{"formula": "a free-standing (111) film of 5 cation layers cut from polar orthorhombic (Pca21) HfO2", "case": "polar axis c, with 4 × (O replaced by 2 F) on each face per 45 Å² cell", "xc": "r²SCAN+rVV10", "remark": "not checked against measurements; the k-mesh can miss a band edge", "χ (bulk CBM, P⁻ surface) [eV]": 4.11}